DFT-r2SCAN run on CeFe6Ga6 (Immm) finished: rigidity modulus = 69 GPa, modulus of elasticity = 171 GPa
DFT-r2SCAN run on CoSn₃ (Cmce) finished: rigidity modulus = 47 GPa, modulus of elasticity = 108 GPa [experiment: CoSn3 (phase not stated): Young's modulus = 98.5 GPa]
DFT-r2SCAN run on Zr₆PtBi₂ (P6̄2m) finished: rigidity modulus = 59 GPa, modulus of elasticity = 151 GPa
DFT-r2SCAN run on Y2Rh3Sn5 (Cmc21) finished: rigidity modulus = 45 GPa, modulus of elasticity = 119 GPa
DFT-r2SCAN run on PrAgZnAs₂ (P3m1) finished: rigidity modulus = 21 GPa, modulus of elasticity = 58 GPa
DFT-r2SCAN run on Ti₂Zn₂Al (P4/m) finished: rigidity modulus = 59 GPa, modulus of elasticity = 150 GPa
r2SCAN+rVV10 run on ZrPdCu (I4mm) finished: rigidity modulus = 55 GPa, modulus of elasticity = 149 GPa
DFT-r2SCAN run on Mg₃ZnS₄ (Pmn2₁) finished: rigidity modulus = 23 GPa, modulus of elasticity = 62 GPa
r2SCAN+rVV10 run on Ge₃TeSe₂ (P3̄m1) finished: rigidity modulus = 20 GPa, modulus of elasticity = 50 GPa
DFT-r2SCAN run on La₄Zn₂N (C2/m) finished: rigidity modulus = 18 GPa, modulus of elasticity = 47 GPa
DFT-r2SCAN run on SmCo₄B (P6/mmm) finished: rigidity modulus = 75 GPa, modulus of elasticity = 194 GPa
r2SCAN+rVV10 run on tetradymite-type Sb₂Te₂Se finished: rigidity modulus = 20 GPa, modulus of elasticity = 49 GPa
r2SCAN+rVV10 run on Au₄In₃Sn₂Sb (P3m1) finished: rigidity modulus = 16 GPa, modulus of elasticity = 46 GPa
r2SCAN+U run on KV₃O₇ (Pmmn) finished: rigidity modulus = 21 GPa, modulus of elasticity = 52 GPa
DFT-r2SCAN run on LaAu3Ge2 (C2/m) finished: rigidity modulus = 28 GPa, modulus of elasticity = 76 GPa
r2SCAN+rVV10 run on InGa₃Te₄ (P6₃mc) finished: rigidity modulus = 16 GPa, modulus of elasticity = 40 GPa
r2SCAN+rVV10 run on ScGa₂ (Cmmm) finished: rigidity modulus = 63 GPa, modulus of elasticity = 151 GPa
DFT-r2SCAN run on TaSb (P2₁3) finished: rigidity modulus = 66 GPa, modulus of elasticity = 172 GPa
DFT-r2SCAN run on L21 Ni₂CuSb finished: rigidity modulus = 32 GPa, modulus of elasticity = 90 GPa
r2SCAN+rVV10 run on TiMo₃As₄ (Pm) finished: rigidity modulus = 89 GPa, modulus of elasticity = 227 GPa
r2SCAN+rVV10 run on MgIn₂N₂ (R3̄m) finished: rigidity modulus = 65 GPa, modulus of elasticity = 164 GPa
r2SCAN+U run on MgCoP₄O₁₂ (C2/c) finished: rigidity modulus = 44 GPa, modulus of elasticity = 108 GPa
DFT-r2SCAN run on Y₂O₂Te (I4/mmm) finished: rigidity modulus = 43 GPa, modulus of elasticity = 109 GPa
r2SCAN+rVV10 run on Pb₂₇Ti₂TaO₃₃ (P1) finished: rigidity modulus = 21 GPa, modulus of elasticity = 55 GPa